PBE+D3(BJ) predicts that Bi2OSCl2 (P-4m2, #115) has a me* of 0.28 m_e.
PBE+U gives Cs2Mn2O3 (P21/c, #14) a largest local spin magnetic moment μ_spin of 4.540 μ_B.
HSE06@PBE predicts that GeHfO4 (Cmmm) (-1.6% uniaxial strain along [001]) has a calculated band gap Eg of 3.25 eV.
PBE gives BaNi2PAs (P4mm, #99) (+1.6% axial strain in the [110] direction) a cell length a of 3.984 Å, a unit-cell parameter c of 6.159 Å, a mass density of 6.127 g/cm3, an average nearest-neighbour interatomic distance of 2.520 Å, a distance from barium to the closest atom in its first coordination shell of 3.313 Å and a longest Ba bond length in the first coordination shell of 3.984 Å.
SevenNet-l3i5 (machine-learned potential) predicts that AuAlO3 (C2/c, #15) (remark: without LO-TO splitting) has a highest-frequency Γ mode without LO–TO splitting of 652 cm⁻¹.
Experiment gives PbI2 (P-3m1) a band gap of 2.4 eV (approximate). PBE gives PbI2 (P42/mnm, #136) a calculated band gap Eg of 2.07 eV.
PBEsol predicts that InNaO (P4/mmm, #123) (+2.25% (110) biaxial strain, out-of-plane dimension fixed) has an average nearest-neighbour interatomic distance of 2.304 Å, a distance from sodium to the closest atom in its first coordination shell of 2.367 Å and a longest Na bond length in the first coordination shell of 2.420 Å.
PBEsol predicts that NiRu2 (P-3m1, #164) has a mass density of 11.50 g/cm3, an average nearest-neighbour interatomic distance of 2.590 Å, a cell length a of 2.628 Å, a unit-cell parameter c of 6.299 Å and an average Ru-site bond length (3 nearest neighbors) of 2.590 Å.
rev-vdW-DF2 gives ordered WSe0.5Te1.5 (P3m1, #156) (-2.4% (0001) biaxial strain, out-of-plane dimension fixed) (remark: doubtful) a strain energy of 17.16 meV/atom.
In the lab, ZnSiP2 (I-42d) shows a hole mass of 0.4 m_e (300 K, Hall effect). PBEsol gives chalcopyrite ZnSiP2 (I-42d, #122) a harmonic average of the effective mass of holes over crystal directions of 0.263 m_e.
MACE-MPA-0 (machine-learned potential) gives ordered BaHf0.5Ti0.5O3 (P4/mmm, #123) (at 8 gigapascals) a cell volume per atom of 13.4 Å3/atom.
PBE gives Ga2AlP3 (I-4m2, #119) a mass density of 3.442 g/cm3, an average nearest-neighbour interatomic distance of 2.382 Å, a cell length a of 3.896 Å, a unit-cell parameter c of 16.49 Å and an average P-site bond length (4 nearest neighbors) of 2.384 Å.
PW91 gives Na4BaN2 (I41/amd) a cell volume per atom of 22.4 Å3/atom.
mBJ predicts that LiGaS2 (P3m1) has a me* of 0.30 m_e.
PET-OMAD-S (machine-learned potential) predicts that WVSn2S8 (C2/m) (+1.5% uniaxial strain along [010]) has a cell volume per atom of 21.6 Å3/atom.
PBEsol+D3(BJ) predicts that Sn2CuO3 (Cmm2, #35) has an electronic DOS in a window of about ±0.4 eV centered on the Fermi energy of 0.256 states/eV per atom.